1. tetragonal ordered MgZr0.5Ti0.5 (P4mm, #99): PET-OMAD-S (machine-learned potential) volume 20.7 Å³ per atom
2. orthorhombic PdNiIn4 (Fmmm, #69), neutral V_{Pd}, vs. pure elements, 24 atoms/cell: PBEsol formation energy 1.26 eV
3. rhombohedral CdInPS (R3m, #160): r2SCAN formation energy -0.57 eV per atom
4. cubic La2IrPd (Fm-3m, #225), (1 1 0) facet, 10.1 Å thick film: HSE06 (remark: doubtful) density of states within about 0.2 eV of the Fermi level 0.499 states/eV per atom
5. tetragonal FeRhCo2 (I-4m2, #119): r2SCAN volume 12.1 Å³ per atom
6. Ga3Al2NP4 (Cm), (010) surface, 5.6 Å film: HSE06 calculated smallest direct gap 1.561 eV
7. orthorhombic MoIr2Rh (Cmcm, #63), Ni_{Rh}, 1 out of 8: vdW-DF-cx (remark: doubtful: it includes the strain energy of another functional's geometry) substitution energy 0.45 eV
8. tetragonal ordered Mg0.5Zn0.5Sc (P4mm, #99): PBEsol volume 20.5 Å³ per atom